{"formula": "amorphous HfO2 surface bearing 6.7 OH groups per nm²", "case": "reaction O-H* + MoCl5 → O-MoCl4* + HCl at a full inhibitor layer of 3-hexyne (bound by hexyne + H* → C6H11*; 2.5 per nm²), less one molecule per cell,, 1.19 nm² cell, gas at 10 Pa", "xc": "transition-state theory on rev-vdW-DF2//r2SCAN+rVV10", "remark": "not checked against measurements; from a constrained structure, not a true saddle; one patch of a glass that a learned potential made; the true top may be higher; with estimated vibrations", "log10 of the reactive sticking coefficient at 400 °C": 0.0}
{"formula": "the gas-phase reaction Al(CH3CH(CH3)O)(CH3)2 + Si(OCH3)(OSiH3)3 → Al(OSi(OSiH3)3)(CH3)2 + CH3CH(CH3)OCH3", "case": "second reactant: a molecular model of a methoxy group; surface modeled: silica", "xc": "transition-state theory with Eckart tunneling on ωB97M-V//ωB97X-D3(BJ)", "remark": "not checked against measurements", "log10 P_rxn (per collision, T = 100 °C, high-pressure limit)": -25.7, "log10 P_rxn (per collision, T = 200 °C, high-pressure limit)": -22.1, "log10 P_rxn (per collision, T = 300 °C, high-pressure limit)": -19.7, "log10 P_rxn (per collision, T = 400 °C, high-pressure limit)": -17.9}
{"formula": "clean (110) facet of Mo", "case": "reaction HfCpCl3 → Hf(C5H5)Cl2* + Cl* (HfCpCl3 = trichloro(cyclopentadienyl)hafnium), 1.12 nm² cell, gas at 10 Pa", "xc": "transition-state theory on r2SCAN+rVV10", "remark": "this method missed its lab check on sticking probabilities; an upper limit; no saddle was found", "log10 of the reactive sticking coefficient at 250 °C": 0.0}
{"formula": "gas-phase reaction Hf(CH3O)(MeCp)2(CH3) + cyclo[NHSiH2NHSiH2] → Hf(NHSiH2NHSiH2CH3)(CH3O)(MeCp)2", "case": "second reactant: a molecular model of a silazane ring of two Si; surface modeled: silicon nitride", "xc": "transition-state theory with Eckart tunneling on ωB97M-V//ωB97X-D3(BJ)", "remark": "not checked against measurements; a structure keeps a stray imaginary mode", "log10 P_rxn (per collision, T = 100 °C, high-pressure limit)": -16.6, "log10 P_rxn (per collision, T = 200 °C, high-pressure limit)": -14.7, "log10 P_rxn (per collision, T = 300 °C, high-pressure limit)": -13.4, "log10 P_rxn (per collision, T = 400 °C, high-pressure limit)": -12.5}
{"formula": "gas-phase oxidative addition Rh(Me-amd)(CO)2 + H2 → RhH2(Me-amd)(CO)2", "case": "Me-amd: N,N'-dimethylacetamidinate", "xc": "transition-state theory with Eckart tunneling on ωB97M-V//ωB97X-D3(BJ)", "remark": "this method missed its lab check on rates; may be far slower at low pressure", "log10 P_rxn (per collision, T = 100 °C, high-pressure limit)": -13.9, "log10 P_rxn (per collision, T = 200 °C, high-pressure limit)": -11.7, "log10 P_rxn (per collision, T = 300 °C, high-pressure limit)": -10.2, "log10 P_rxn (per collision, T = 400 °C, high-pressure limit)": -9.2}
{"formula": "a-Si3N4 surface bearing 4.3 NH2 groups and 4.3 NH groups per nm²", "case": "reaction [C5H7O2]* + Mo(NtBu)2(NMe2)2 → NMe2* + [C5H7O2]Mo(NtBu)2(NMe2) (Mo(NtBu)2(NMe2)2 = bis(tert-butylimido)bis(dimethylamido)molybdenum) at a full inhibitor layer of acetylacetone (enol) (bound by Hacac + NH2* → C5H7O2* + NH3; 3.4 per nm²), 1.16 nm² cell, gas at 10 Pa", "xc": "transition-state theory on HSE06-D3(BJ)//r2SCAN+rVV10", "remark": "not checked against measurements; from a constrained structure, not a true saddle; its edge-sharing tetrahedra may be unusually reactive; one patch of a glass that a learned potential made; the slab has a lower form; with estimated vibrations", "log10 of the reactive sticking coefficient at 250 °C": -58.5}
{"formula": "gas-phase reaction Zn(C2H5)2 + HCl → Zn(C2H5)Cl + C2H6", "xc": "transition-state theory with Eckart tunneling on ωB97M-V//ωB97X-D3(BJ)", "remark": "this method missed its lab check on rates", "log10 P_rxn (per collision, T = 100 °C, high-pressure limit)": -7.3, "log10 P_rxn (per collision, T = 200 °C, high-pressure limit)": -6.6, "log10 P_rxn (per collision, T = 300 °C, high-pressure limit)": -6.2, "log10 P_rxn (per collision, T = 400 °C, high-pressure limit)": -5.8}
{"formula": "protonolysis reaction MoF6 + (CH3)3CNH2 → Mo((CH3)3CNH)F5 + HF in the gas phase", "xc": "transition-state theory with Eckart tunneling on ωB97M-V//ωB97X-D3(BJ)", "remark": "this method missed its lab check on rates", "log10 P_rxn (per collision, T = 100 °C, high-pressure limit)": -14.6, "log10 P_rxn (per collision, T = 200 °C, high-pressure limit)": -12.8, "log10 P_rxn (per collision, T = 300 °C, high-pressure limit)": -11.6, "log10 P_rxn (per collision, T = 400 °C, high-pressure limit)": -10.7}
{"formula": "clean (0001) facet of Ru", "case": "reaction Ru(dmbd)(CO)3 → Ru(dmbd)(CO)2* + CO* (Ru(dmbd)(CO)3 = tricarbonyl(2,3-dimethylbutadiene)ruthenium) at a full inhibitor layer of acetylacetone (enol) (bound by Hacac → C5H7O2* + ½ H2; 2.5 per nm²), less one molecule per cell,, 1.57 nm² cell, gas at 10 Pa", "xc": "transition-state theory on r2SCAN+rVV10", "remark": "not checked against measurements; a higher saddle may lie on the way; an upper limit; the rate leaves out the wait in a deeper state, so may be far too fast; with estimated vibrations", "log10 of the reactive sticking coefficient at 250 °C": 0.0}
{"formula": "gas-phase reaction SiHCl3 + H2O2 → SiHCl2OOH + HCl", "xc": "transition-state theory with Eckart tunneling on ωB97M-V//ωB97X-D3(BJ)", "remark": "this method missed its lab check on rates", "log10 P_rxn (per collision, T = 100 °C, high-pressure limit)": -16.6, "log10 P_rxn (per collision, T = 200 °C, high-pressure limit)": -14.1, "log10 P_rxn (per collision, T = 300 °C, high-pressure limit)": -12.5, "log10 P_rxn (per collision, T = 400 °C, high-pressure limit)": -11.3}
{"formula": "the gas-phase abstraction WCl5 + CH3 → WCl4 + CH3Cl", "xc": "transition-state theory with Eckart tunneling on ωB97M-V//ωB97X-D3(BJ)", "remark": "not checked against measurements; strong spin-orbit coupling is left out", "log10 P_rxn (per collision, T = 100 °C, high-pressure limit)": -4.9, "log10 P_rxn (per collision, T = 200 °C, high-pressure limit)": -4.5, "log10 P_rxn (per collision, T = 300 °C, high-pressure limit)": -4.2, "log10 P_rxn (per collision, T = 400 °C, high-pressure limit)": -4.0}
{"formula": "gas-phase addition pathway from WO2Cl2 + Si2H6 to WO(SiH3O)(SiH3)Cl2", "xc": "transition-state theory with Eckart tunneling on ωB97M-V//ωB97X-D3(BJ)", "remark": "not checked against measurements; may be far slower at low pressure", "log10 P_rxn (per collision, T = 100 °C, high-pressure limit)": -21.7, "log10 P_rxn (per collision, T = 200 °C, high-pressure limit)": -18.3, "log10 P_rxn (per collision, T = 300 °C, high-pressure limit)": -16.1, "log10 P_rxn (per collision, T = 400 °C, high-pressure limit)": -14.5}
{"formula": "bare NiAl(110)", "case": "reaction Hf(NMe2)4 → C8H23HfN4* + H* (by C-H scission; Hf(NMe2)4 = tetrakis(dimethylamido)hafnium) at a full inhibitor layer of aniline (bound by aniline → C6H6N* + ½ H2; 4.3 per nm²), less one molecule per cell,, 0.92 nm² cell, gas at 10 Pa", "xc": "transition-state theory on r2SCAN+rVV10", "remark": "not checked against measurements; with estimated vibrations", "log10 of the reactive sticking coefficient at 250 °C": -16.4}
{"formula": "the gas-phase silylation HfF4 + SiH4 → Hf(SiH3)F3 + HF", "xc": "transition-state theory with Eckart tunneling on ωB97M-V//ωB97X-D3(BJ)", "remark": "not checked against measurements", "log10 P_rxn (per collision, T = 100 °C, high-pressure limit)": -31.3, "log10 P_rxn (per collision, T = 200 °C, high-pressure limit)": -25.2, "log10 P_rxn (per collision, T = 300 °C, high-pressure limit)": -21.3, "log10 P_rxn (per collision, T = 400 °C, high-pressure limit)": -18.5}
{"formula": "metathesis reaction BF3 + BCl3 → BClF2 + BCl2F in the gas phase", "xc": "transition-state theory with Eckart tunneling on ωB97M-V//ωB97X-D3(BJ)", "remark": "not checked against measurements", "log10 P_rxn (per collision, T = 100 °C, high-pressure limit)": -13.2, "log10 P_rxn (per collision, T = 200 °C, high-pressure limit)": -11.5, "log10 P_rxn (per collision, T = 300 °C, high-pressure limit)": -10.3, "log10 P_rxn (per collision, T = 400 °C, high-pressure limit)": -9.5}
{"formula": "amorphous Al2O3 surface bearing 7.2 OH groups per nm²", "case": "reaction [C5H7O2]* + Mo(C6H6)2 → [C5H7O2]Mo(C6H6)* + C6H6 at a full inhibitor layer of acetylacetone (enol) (bound by Hacac + OH* → C5H7O2* + H2O; 3.6 per nm²), 1.11 nm² cell, gas at 10 Pa", "xc": "transition-state theory on rev-vdW-DF2//r2SCAN+rVV10", "remark": "not checked against measurements; a structure isn't fully relaxed; from a constrained structure, not a true saddle; one patch of a glass that a learned potential made; the slab has a lower form; the top may be a constrained point on the way into the layer; the true top may be higher; with estimated vibrations", "log10 of the reactive sticking coefficient at 250 °C": -16.8}
{"formula": "gas-phase reaction PtCl2(CO)2 + HCOOH → Pt(HCOO)Cl(CO)2 + HCl", "xc": "transition-state theory with Eckart tunneling on ωB97M-V//ωB97X-D3(BJ)", "remark": "this method missed its lab check on rates", "log10 P_rxn (per collision, T = 100 °C, high-pressure limit)": -11.1, "log10 P_rxn (per collision, T = 200 °C, high-pressure limit)": -10.0, "log10 P_rxn (per collision, T = 300 °C, high-pressure limit)": -9.2, "log10 P_rxn (per collision, T = 400 °C, high-pressure limit)": -8.7}
{"formula": "clean (111) facet of Pt", "case": "reaction Ru(PhEt)(Et-chd) → Ru(Et-chd)* + PhEt* (Ru(PhEt)(Et-chd) = (1-ethyl-1,4-cyclohexadiene)(ethylbenzene)ruthenium), 1.07 nm² cell, gas at 10 Pa", "xc": "transition-state theory on rev-vdW-DF2//r2SCAN+rVV10", "remark": "this method missed its lab check on sticking probabilities; a higher saddle may lie on the way; an upper limit; its electronic state is in doubt; no saddle was found", "log10 of the reactive sticking coefficient at 250 °C": 0.0}
{"formula": "amorphous TiO2 with 4.1 OH per nm²", "case": "reaction O-H* + Ru(EtCp)2 → O-Ru(EtCp)* + EtCpH (Ru(EtCp)2 = bis(ethylcyclopentadienyl)ruthenium) at a full inhibitor layer of bis(dimethylamino)dimethylsilane (bound by SiMe2(NMe2)2 + H* → SiC4H12N* + C2H7N; 2.0 per nm²), 1.46 nm² cell, gas at 10 Pa", "xc": "transition-state theory on rev-vdW-DF2//r2SCAN+rVV10", "remark": "not checked against measurements; no saddle was found; one patch of a glass that a learned potential made; the products lie above the transition state; with estimated vibrations", "log10 of the reactive sticking coefficient at 250 °C": -19.0}
{"formula": "gas-phase ligand exchange Co(acac)2 + BH3 → CoH(acac) + BH2OC(CH3)(CHC(CH3)(O))", "case": "acac: acetylacetonate", "xc": "transition-state theory with Eckart tunneling on ωB97M-V//ωB97X-D3(BJ)", "remark": "not checked against measurements", "log10 P_rxn (per collision, T = 100 °C, high-pressure limit)": -7.9, "log10 P_rxn (per collision, T = 200 °C, high-pressure limit)": -7.1, "log10 P_rxn (per collision, T = 300 °C, high-pressure limit)": -6.6, "log10 P_rxn (per collision, T = 400 °C, high-pressure limit)": -6.3}
{"formula": "abstraction BBr3(g) + SiH3(g) → BBr2(g) + SiH3Br(g)", "xc": "transition-state theory with Eckart tunneling on ωB97M-V//ωB97X-D3(BJ)", "log10 P_rxn (per collision, T = 100 °C, high-pressure limit)": -8.7, "log10 P_rxn (per collision, T = 200 °C, high-pressure limit)": -7.8, "log10 P_rxn (per collision, T = 300 °C, high-pressure limit)": -7.2, "log10 P_rxn (per collision, T = 400 °C, high-pressure limit)": -6.7}
{"formula": "amorphous SiO2 surface bearing 4.1 OH groups per nm²", "case": "reaction O-H* + Zr(NMe2)4 → O-Zr(NMe2)3* + HNMe2 (with further changes of bonds; Zr(NMe2)4 = tetrakis(dimethylamido)zirconium), 1.45 nm² cell, gas at 10 Pa", "xc": "transition-state theory on rev-vdW-DF2//r2SCAN+rVV10", "remark": "this method missed its lab check on sticking probabilities; an upper limit; no saddle was found; one patch of a glass that a learned potential made; the slab has a lower form", "log10 of the reactive sticking coefficient at 250 °C": 0.0}
{"formula": "gas-phase oxygen transfer Ir(acac)(CO)2 + N2O → IrO(acac)(CO)2 + N2", "case": "acac: acetylacetonate", "xc": "transition-state theory with Eckart tunneling on ωB97M-V//ωB97X-D3(BJ)", "remark": "this method missed its lab check on rates", "log10 P_rxn (per collision, T = 100 °C, high-pressure limit)": -28.5, "log10 P_rxn (per collision, T = 200 °C, high-pressure limit)": -23.3, "log10 P_rxn (per collision, T = 300 °C, high-pressure limit)": -19.8, "log10 P_rxn (per collision, T = 400 °C, high-pressure limit)": -17.4}
{"formula": "amorphous MoO3 with an OH density of 4.1 nm⁻², as a model of native Mo oxide", "case": "reaction Mo(cht)(CO)3 → Mo(cht)(CO)2* + CO (Mo(cht)(CO)3 = tricarbonyl(cycloheptatriene)molybdenum), 1.46 nm² cell, gas at 10 Pa", "xc": "transition-state theory on optB88-vdW//r2SCAN+rVV10", "remark": "r2SCAN+rVV10 missed its lab check on sticking probabilities; an upper limit; from a constrained structure, not a true saddle; one patch of a glass that a learned potential made; with estimated vibrations", "log10 of the reactive sticking coefficient at 250 °C": -1.3}
{"formula": "gas-phase protolysis Co(acac)2 + HCl → Co(acac)Cl + Hacac", "case": "Hacac: acetylacetone (enol), acac: acetylacetonate", "xc": "transition-state theory with Eckart tunneling on ωB97M-V//ωB97X-D3(BJ)", "remark": "this method missed its lab check on rates", "log10 P_rxn (per collision, T = 100 °C, high-pressure limit)": -4.5, "log10 P_rxn (per collision, T = 200 °C, high-pressure limit)": -4.3, "log10 P_rxn (per collision, T = 300 °C, high-pressure limit)": -4.2, "log10 P_rxn (per collision, T = 400 °C, high-pressure limit)": -4.0}
{"formula": "bare TiN(100)", "case": "reaction Et2S2 → C2H5S* + C2H5S* (Et2S2 = diethyl disulfide), 1.16 nm² cell, gas at 10 Pa", "xc": "transition-state theory on optB88-vdW//r2SCAN+rVV10", "remark": "r2SCAN+rVV10 missed its lab check on sticking probabilities; an upper limit; no saddle was found", "log10 of the reactive sticking coefficient at 250 °C": 0.0}
{"formula": "abstraction AlCl3(g) + SiCl3(g) → AlCl2(g) + SiCl4(g)", "xc": "transition-state theory with Eckart tunneling on ωB97M-V//ωB97X-D3(BJ)", "log10 P_rxn (per collision, T = 100 °C, high-pressure limit)": -11.1, "log10 P_rxn (per collision, T = 200 °C, high-pressure limit)": -10.0, "log10 P_rxn (per collision, T = 300 °C, high-pressure limit)": -9.2, "log10 P_rxn (per collision, T = 400 °C, high-pressure limit)": -8.7}
{"formula": "the gas-phase ligand exchange MoOCl4 + Si2H6 → MoH(O)Cl3 + SiH3SiH2Cl", "xc": "transition-state theory with Eckart tunneling on ωB97M-V//ωB97X-D3(BJ)", "remark": "not checked against measurements; part of the path wasn't followed, so the barrier may be higher", "log10 P_rxn (per collision, T = 100 °C, high-pressure limit)": -14.8, "log10 P_rxn (per collision, T = 200 °C, high-pressure limit)": -12.8, "log10 P_rxn (per collision, T = 300 °C, high-pressure limit)": -11.4, "log10 P_rxn (per collision, T = 400 °C, high-pressure limit)": -10.5}
{"formula": "amorphous Ta2O5 surface bearing 4.7 OH groups per nm²", "case": "reaction O-H* + Ru(EtCp)2 → O-Ru(EtCp)* + EtCpH (Ru(EtCp)2 = bis(ethylcyclopentadienyl)ruthenium) at a full inhibitor layer of butanethiol (bound by BuSH + OH* → C4H9S* + H2O; 3.1 per nm²), less one molecule per cell,, 1.27 nm² cell, gas at 10 Pa", "xc": "transition-state theory on r2SCAN+rVV10", "remark": "not checked against measurements; no saddle was found; one patch of a glass that a learned potential made; the products lie above the transition state; the slab has a lower form; with estimated vibrations", "log10 of the reactive sticking coefficient at 250 °C": -9.4}
{"formula": "clean (110) facet of W", "case": "reaction C3H9Si* + H2O → C3H10Si + OH* at a full inhibitor layer of chlorotrimethylsilane (bound by SiMe3Cl → SiC3H9* + Cl*; 2.0 per nm²), 1.48 nm² cell, gas at 10 Pa", "xc": "transition-state theory on optB88-vdW//r2SCAN+rVV10", "remark": "r2SCAN+rVV10 missed its lab check on layers' densities and losses; the products lie above the transition state", "log10 of the reactive sticking coefficient at 250 °C": -1.7}
{"formula": "oxygen atom transfer between Co(CO)2(NO) and N2O to give CoO(CO)2(NO) and N2 in the gas phase", "xc": "transition-state theory with Eckart tunneling on ωB97M-V//ωB97X-D3(BJ)", "remark": "this method missed its lab check on rates; spin-contaminated; a lower saddle may exist; one step's saddle wasn't found in DFT; needs a change of spin, so may be far slower", "log_10 Pr (reaction probability per collision, triplet path, HPL, 100 °C)": -18.1, "log_10 Pr (reaction probability per collision, triplet path, HPL, 200 °C)": -14.9, "log_10 Pr (reaction probability per collision, triplet path, HPL, 300 °C)": -12.9, "log_10 Pr (reaction probability per collision, triplet path, HPL, 400 °C)": -11.4}
{"formula": "silylation channel of the gas-phase SiH2Cl2 + SiH4 reaction leading to SiH3SiH2Cl + HCl", "xc": "transition-state theory with Eckart tunneling on ωB97M-V//ωB97X-D3(BJ)", "remark": "not checked against measurements", "log10 P_rxn (per collision, T = 100 °C, high-pressure limit)": -36.9, "log10 P_rxn (per collision, T = 200 °C, high-pressure limit)": -29.9, "log10 P_rxn (per collision, T = 300 °C, high-pressure limit)": -25.2, "log10 P_rxn (per collision, T = 400 °C, high-pressure limit)": -21.9}